- Al₂NP(11-20) surface in R3m, #160, 3.5 Å film: PBE+D3(BJ) electron affinity (EA) 3.21 eV
- GaAlO3 in R-3, (10-11) surface, 8.1 Å film: optB88-vdW electron affinity (EA) 4.66 eV